According to r2SCAN, Mo on the W site in orthorhombic WTa (No. 65) (25% Mo) has a density of states within about 0.4 eV of the Fermi energy of 0.700 states/eV per atom.

At the PBEsol level, TaFeP (Pnma) shows a density of states within about 0.4 eV of the Fermi energy of 0.436 states/eV per atom.

At the PBE level, trigonal MoVN$_2$ (No. 164) shows a density of states within about 0.4 eV of the Fermi energy of 0.475 states/eV per atom.

At the PBE+SOC level, O on the N site (next to 1 Al and 3 Ga) in trigonal AlGa$_2$N$_2$As (No. 156) (12.5% O) (remark: doubtful) shows a density of states within about 0.4 eV of the Fermi energy of 0.190 states/eV per atom.